## HgZnTe2 (P3m1), Ga substituting for Zn, 11.1% Ga
PBE results
unit-cell edge length a: 4.555 Å
c-axis length: 7.456 Å
mean dopant-site bond length (CN = 4): 2.812 Å
relative variation of the volume per atom: 1.115 %

## CdI2-type SnSe₂, 2D form, 4L
HSE06@PBE results
conduction band minimum below the vacuum level: 5.1 eV
experiment: SnSe2 (P-3m1): electron affinity = 5.18 eV (n-type)

## ordered Cd₀.₅Zn₀.₅Se₀.₅Te₀.₅ (#160), (112̄0)-oriented surface, 6.3 Å slab
PBE results
remark: doubtful: it includes the strain energy of another functional's geometry
specific surface energy: 0.1 J/m^2

## ordered TlGaSe₀.₅S₁.₅ (#28)
PET-OMAD-S (machine-learned potential) results
highest Γ-point phonon frequency of the simulation cell: 359.6 cm^-1